At the GGA-PBEsol level, trigonal Ga$_{2}$BP$_{3}$ (P3m1) (-2.25% equibiaxial strain in (0001)) shows a calculated energy band gap of 0.44 eV.
At the HSE level, orthorhombic Rh$_{2}$PtCu$_{2}$Al$_{3}$ (Cmm2) shows a calculated energy band gap of 0.00 eV.
At the HSE level, tetragonal MgNiO$_{2}$ (I4$_{1}$/amd) (under biaxial strain of +2% in the (001) plane, other dimensions fixed) (remark: not the ground state) shows a calculated energy band gap of 3.61 eV.
At the HISS+SOC level, tetragonal Ti$_{3}$GeO$_{8}$ (P$\bar{4}$m2) shows a calculated energy band gap of 4.39 eV.